First-principles data

cubic Hf2Rh6C [Fm-3m, #225], neutral oxygen interstitial defect, 36 atoms per supercell, pure elements as reference
functional: MACE-MPA-0 (machine-learned potential)
formation energy: -0.36 eV

tetragonal ZrMn2B2 [I4/mmm, #139], neutral boron self-interstitial, 25 atoms per supercell, pure elements as reference
functional: PBEsol
formation energy: 1.55 eV